CdGa2Se2 [R-3m]
functional: PBEsol
density: 5.232 g/cm³
mean distance to the nearest neighbour: 2.696 Å
lattice constant a: 3.716 Å
mean distance from the Cd site to its 12 nearest neighbours: 3.713 Å

Ca₂Ge₂Se₃Te [Pm, No. 6]
functional: r2SCAN
density: 4.663 g/cm³
mean distance to the nearest neighbour: 2.808 Å
lattice constant a: 7.287 Å
lattice constant b: 4.172 Å
lattice constant c: 7.329 Å
β of the conventional cell: 109.5 °

CuS₂Sc [I4̄2d, No. 122]
functional: HSE06
density: 3.367 g/cm³
mean distance to the nearest neighbour: 2.379 Å
lattice constant a: 5.456 Å
lattice constant c: 11.44 Å
mean distance from the Sc site to its 4 nearest neighbours: 2.448 Å

AuBa₂P [Fm3̄m, No. 225]
functional: r2SCAN
density: 6.818 g/cm³
mean distance to the nearest neighbour: 3.413 Å
lattice constant a: 7.882 Å
mean distance from the P site to its 8 nearest neighbours: 3.413 Å

BaBrHO [P6₃mc, No. 186]
functional: r2SCAN
density: 4.085 g/cm³
mean distance to the nearest neighbour: 1.926 Å
lattice constant a: 4.478 Å
lattice constant c: 10.96 Å
mean distance from the Ba site to its 3 nearest neighbours: 2.667 Å

Ti6ReMoNi4 [I4/mmm]
functional: r2SCAN
density: 7.911 g/cm³
mean distance to the nearest neighbour: 2.613 Å
lattice constant a: 4.393 Å
lattice constant c: 17.49 Å
mean distance from Mo to its 8 nearest neighbours: 2.649 Å
mean distance from Re to its 8 nearest neighbours: 2.649 Å

AgAuInPt [P4₂/mmc, No. 131]
functional: r2SCAN
density: 14.64 g/cm³
mean distance to the nearest neighbour: 2.890 Å
lattice constant a: 4.178 Å
lattice constant c: 7.989 Å
mean distance from the Pt site to its 12 nearest neighbours: 2.911 Å

Na3HCl2 [P-3m1]
functional: r2SCAN
density: 1.977 g/cm³
mean distance to the nearest neighbour: 2.675 Å
lattice constant a: 3.821 Å
lattice constant c: 9.360 Å
mean distance from the Na site to its 6 nearest neighbours: 2.705 Å

A15 Cr₃Si, -3.6% biaxial strain in the (001) plane
functional: r2SCAN
density: 7.171 g/cm³
mean distance to the nearest neighbour: 2.253 Å
shortest distance from Si to its first shell of neighbours: 2.415 Å
longest distance from Si to its first shell of neighbours: 2.527 Å
strain normal to the (001) plane: 2.030 %
measured: unstrained Cr3Si (Pm-3n): density 6.46 g/cm³ (X-ray density)

BBaN₃Sr₂ [P4/mmm, No. 123]
functional: HSE06
density: 4.545 g/cm³
mean distance to the nearest neighbour: 2.017 Å
lattice constant a: 3.947 Å
lattice constant c: 8.569 Å
mean distance from the Ba site to its 6 nearest neighbours: 2.839 Å

MgNY₃ [Pm3̄m, No. 221], +3% biaxial strain in the (001) plane
functional: r2SCAN
density: 4.205 g/cm³
mean distance to the nearest neighbour: 2.652 Å
shortest distance from Mg to its first shell of neighbours: 3.464 Å
longest distance from Mg to its first shell of neighbours: 3.554 Å
strain normal to the (001) plane: -2.284 %

Ru₃W₅ [Cmmm, No. 65]
functional: r2SCAN
density: 16.76 g/cm³
mean distance to the nearest neighbour: 2.632 Å
lattice constant a: 6.639 Å
lattice constant b: 8.489 Å
lattice constant c: 4.298 Å
mean distance from the W site to its 8 nearest neighbours: 2.702 Å

Cd₂SeTe [P3m1, No. 156]
functional: r2SCAN
density: 5.598 g/cm³
mean distance to the nearest neighbour: 2.705 Å
lattice constant a: 4.487 Å
lattice constant c: 7.341 Å
mean distance from the Cd site to its 4 nearest neighbours: 2.752 Å

C [Fd3̄m, No. 227], -1.5% uniaxial strain along [110]
functional: r2SCAN
density: 3.574 g/cm³
mean distance to the nearest neighbour: 1.529 Å
shortest distance from C to its first shell of neighbours: 1.529 Å
longest distance from C to its first shell of neighbours: 1.543 Å
mean transverse strain: 0.090 %
measured: unstrained C (diamond, Fd-3m): density 3.51 g/cm³ (298 K, type I)

Nb3IrPd2 [P4/mmm]
functional: r2SCAN
density: 11.81 g/cm³
mean distance to the nearest neighbour: 2.797 Å
lattice constant a: 2.819 Å
lattice constant c: 12.10 Å
mean distance from the Pd site to its 12 nearest neighbours: 2.851 Å

Cl [Fmmm, No. 69], at 2 GPa
functional: r²SCAN+D3(BJ)
remark: doubtful
density: 2.361 g/cm³
measured: Cl2 (solid, Cmce) at ambient pressure: density 2.09 g/cm³ (113 K, macroscopic)

Au2Bi2O2SSe [P4mm]
functional: r²SCAN+rVV10
density: 10.93 g/cm³
mean distance to the nearest neighbour: 2.539 Å
lattice constant a: 3.917 Å
lattice constant c: 9.459 Å
mean distance from the Au site to its 8 nearest neighbours: 2.772 Å

NiRhSi₄ [R3̄m, No. 166]
functional: r2SCAN
density: 5.425 g/cm³
mean distance to the nearest neighbour: 2.357 Å
lattice constant a: 3.888 Å
lattice constant c: 19.22 Å
mean distance from the Rh site to its 8 nearest neighbours: 2.416 Å

MgGeN2 [I-42d]
functional: r2SCAN
density: 4.425 g/cm³
mean distance to the nearest neighbour: 1.923 Å
lattice constant a: 4.676 Å
lattice constant c: 8.577 Å
mean distance from N to its 4 nearest neighbours: 1.976 Å
measured: MgGeN2 (Pna21): density 4.41 g/cm³ (X-ray density, X-ray powder diffraction)

AgAsCu₂O₄ [I4̄2m, No. 121]
functional: r2SCAN
density: 6.196 g/cm³
mean distance to the nearest neighbour: 1.899 Å
lattice constant a: 5.181 Å
lattice constant c: 7.465 Å
mean distance from the O site to its 4 nearest neighbours: 2.087 Å

AlGeP [R3m, No. 160]
functional: r2SCAN
density: 3.389 g/cm³
mean distance to the nearest neighbour: 2.378 Å
lattice constant a: 3.910 Å
lattice constant c: 28.99 Å
mean distance from the Ge site to its 4 nearest neighbours: 2.421 Å

CuSi₂Y₃Zn₃ [P6̄2m, No. 189]
functional: r2SCAN
density: 5.763 g/cm³
mean distance to the nearest neighbour: 2.700 Å
lattice constant a: 6.765 Å
lattice constant c: 4.235 Å
mean distance from the Cu site to its 9 nearest neighbours: 2.703 Å

BNi [P6₃/mmc, No. 194]
functional: r2SCAN
density: 6.873 g/cm³
mean distance to the nearest neighbour: 1.924 Å
lattice constant a: 3.347 Å
lattice constant c: 3.461 Å
mean distance from the Ni site to its 6 nearest neighbours: 2.117 Å
measured: BNi (CrB type, Cmcm): density 7.13 g/cm³

Hf2TiC3 [I4/mmm]
functional: r2SCAN
density: 10.37 g/cm³
mean distance to the nearest neighbour: 2.224 Å
lattice constant a: 3.222 Å
lattice constant c: 13.61 Å
mean distance from the Hf site to its 6 nearest neighbours: 2.283 Å

BN₃Ti₄ [Pm3̄m, No. 221]
functional: r2SCAN
density: 5.118 g/cm³
mean distance to the nearest neighbour: 2.148 Å
lattice constant a: 4.296 Å
mean distance from the Ti site to its 6 nearest neighbours: 2.148 Å

CrN₂Ti [P4/mmm, No. 123]
functional: r2SCAN
density: 5.760 g/cm³
mean distance to the nearest neighbour: 2.089 Å
mean distance from Ti to its 6 nearest neighbours: 2.097 Å
mean distance from Cr to its 6 nearest neighbours: 2.097 Å

LiPd₂V [P4/mmm, No. 123]
functional: r2SCAN
density: 8.209 g/cm³
mean distance to the nearest neighbour: 2.652 Å
lattice constant a: 2.763 Å
lattice constant c: 7.171 Å
mean distance from the Li site to its 12 nearest neighbours: 2.689 Å

CuAl [Cmme]
functional: r2SCAN
density: 5.712 g/cm³
mean distance to the nearest neighbour: 2.534 Å
lattice constant a: 5.478 Å
lattice constant b: 7.479 Å
lattice constant c: 5.139 Å
mean distance from the Cu site to its 12 nearest neighbours: 2.648 Å
measured: CuAl (body-centered orthorhombic): density 5.13 g/cm³

Co₂FeIr₆ [P3̄1m, No. 162]
functional: r2SCAN
remark: not the ground state
density: 18.30 g/cm³
mean distance to the nearest neighbour: 2.596 Å
lattice constant a: 4.645 Å
lattice constant c: 6.443 Å
mean distance from Fe to its 12 nearest neighbours: 2.641 Å
mean distance from Co to its 12 nearest neighbours: 2.639 Å

BiGa₃InP₃ [R3m, No. 160]
functional: r2SCAN
density: 5.361 g/cm³
mean distance to the nearest neighbour: 2.430 Å
lattice constant a: 3.776 Å
lattice constant c: 47.09 Å
mean distance from the Bi site to its 4 nearest neighbours: 3.502 Å

Ru₃V [Pm3̄m, No. 221]
functional: r2SCAN
density: 10.93 g/cm³
mean distance to the nearest neighbour: 2.669 Å
lattice constant a: 3.775 Å
mean distance from the Ru site to its 12 nearest neighbours: 2.669 Å

zinc-blende GeSi, +3.6% uniaxial strain along [001]
functional: HSE06
density: 3.841 g/cm³
mean distance to the nearest neighbour: 2.419 Å
shortest distance from Ge to its first shell of neighbours: 2.419 Å
longest distance from Ge to its first shell of neighbours: 2.419 Å
mean transverse strain: -0.866 %